First-principles data

At the GGA-PBEsol level, a v_Mn^0 center (site 2 of 2) in MnCr2O4 (manganese chromium oxide) (F-43m, #216) (simulation box of 28 atoms) shows a net spin moment of the cell of 27 μB and a largest spin moment on one atom of 3.755 μB.

According to RPBE, P substituting for O (next to 2 Ta) in Ba2ScTaO6 (Amm2) (16.7% P) has a net spin moment of the cell of 1 μB and a largest spin moment on one atom of 0.323 μB.

At the GGA-PBEsol level, a C_i^0 center in 15R-SiC (R3m, #160) (simulation box of 40 atoms) (remark: doubtful: the moment doesn't fit the electron count, so bands are partly filled on this k-mesh) shows a net spin moment of the cell of 0.928 μB and a largest spin moment on one atom of 0.139 μB.

According to GGA-PBE, an O_N center in willemite-II Si3N4 (I-43d, #220) (on 1 of 16 sublattice sites) (remark: doubtful) has a net spin moment of the cell of 0.196 μB and a largest spin moment on one atom of 0.012 μB.

According to vdW-DF-cx, a neutral Ga vacancy in Ga2S2Te (I41md) (30-atom cell) (remark: doubtful: the moment doesn't fit the electron count, so bands are partly filled on this k-mesh) has a net spin moment of the cell of 0.680 μB and a largest spin moment on one atom of 0.250 μB.

At the DFT-LDA level, a v_In^0 center in InGa3Se4 (indium gallium selenide) (P3m1, #156) ((0001)-oriented, in-plane biaxial strain of -1%, supercell size 32 atoms) (remark: doubtful: the moment doesn't fit the electron count, so bands are partly filled on this k-mesh) shows a net spin moment of the cell of 0.559 μB and a largest spin moment on one atom of 0.167 μB.

According to r2SCAN meta-GGA, a neutral P vacancy (site 1 of 2) in Al4P3Sb (Amm2) (32-atom cell) (remark: doubtful: the moment doesn't fit the electron count, so bands are partly filled on this k-mesh) has a net spin moment of the cell of 0.848 μB and a largest spin moment on one atom of 0.062 μB.

According to GGA-PBEsol, Pb substituting for Sb (site 1 of 3) in a sheet of BiSb3Se2Te4 (1 in 6) (remark: doubtful: the moment doesn't fit the electron count, so bands are partly filled on this k-mesh) has a net spin moment of the cell of 0.772 μB and a largest spin moment on one atom of 0.056 μB.